DFT results

formula & symmetry & system & method & remark & result \\
\hline
pair of neutral Ca and Ga atoms in vacuum & - & lowest electronic state found, head-on collision, vs. center-of-mass energy & scalar-relativistic LDA & not checked against measurements & distance of closest approach at 1000 eV 0.520 Å; distance of closest approach at 3000 eV 0.3522 Å \\
amorphous indium gallium zinc oxide (In:Ga:Zn = 4:1:1 in atomic ratio) with interstitial hydrogen & - & independent structural model 2 with 174 atoms & DD-PBE0 + transition-state theory with r2SCAN prefactors & a learned potential made the glass; the activation energy is too high, to judge by measurements & log₁₀ D_q (cm² s⁻¹), q = +1, at 100 °C -18.4; log₁₀ D_q (cm² s⁻¹), q = +1, at 200 °C -14.9; log₁₀ D_q (cm² s⁻¹), q = +1, at 300 °C -12.6; log₁₀ D_q (cm² s⁻¹), q = +1, at 400 °C -11.0 \\
gaseous WCp2H & - & name: bis(cyclopentadienyl)hydridotungsten & ωB97M-V without VV10//ωB97X-D3(BJ) & not checked against measurements & electronic contribution to the mean static polarizability 21.0 Å³ \\
BH2 on the (110) surface of molybdenum precovered with 10.7 fluorine atoms per nm² & - & 1.12 nm² of surface per periodic cell & optB88-vdW//rev-vdW-DF2 & the same calculation in rev-vdW-DF2 missed its lab check on clean surfaces; the layer rearranges into a higher form than its reference, and a lower one may exist; the layer has a lower arrangement that the search missed & ΔE_form (ref. BH3(g) and H2(g)) -2.08 eV; shift in adsorption energy vs. the clean surface (positive if weaker) 0.22 eV \\
h-BN & - & Y(B) & HSE06 & - & zero-phonon energy for electron capture at a centre of charge +1 4.87 eV; lattice relaxation energy for electron capture by the +1 charge state 0.71 eV; average phonon energy for electron capture in charge state +1 111 meV; lower bound to the Huang-Rhys S factor for electron capture at a centre in charge state +1 6.4; classical energy barrier to non-radiative electron capture by the defect in charge state +1 6.12 eV; vertical emission energy for radiative electron capture by the +1 state 4.16 eV \\
ordered Hf0.5Zr0.5O2 & Pc & W(Hf), spin state with total moment 1 μB for defect charge -5 and 0 μB for defect charge -6 & HISS & one charge is never the lowest (negative U); the same atoms are lower as another defect; a lower electronic state was found; an unsure charge correction; such barriers missed their lab check, and real ones can be far lower & classical activation energy for electron capture at charge -5, from the CC diagram 0.31 eV; ΔE_b for e⁻ capture (Marcus), initial charge state -5 0.23 eV \\
sinoite (Si2ON2) & - & Ta(i) & DD-RSH-CAM & a lower state may be missing; this method missed its lab check on levels & ZPL for capture of a valence-band hole (initial charge state +1) 4.67 eV; reorganisation energy λ for hole capture by a centre of charge +1 0.86 eV; avg. phonon energy (h⁺ capture at q = +1) 90 meV; S (Huang–Rhys, lower bound) for h⁺ capture at q = +1 9.5; classical barrier height E_b for nonradiative h⁺ capture at q = +1 4.21 eV; luminescence band maximum for radiative capture of a hole by the defect with charge +1 3.81 eV \\
rutile TiO2 & - & Zn(Ti) & DD-RSH-CAM & this charge state isn't settled & minimum Zn–O interatomic distance in charge state +2 1.90 Å; distance of the Zn atom from the lattice site, charge +2 0.33 Å; minimum Zn–O interatomic distance in charge state -2 2.08 Å; distance of the Zn atom from the lattice site, charge -2 0.01 Å \\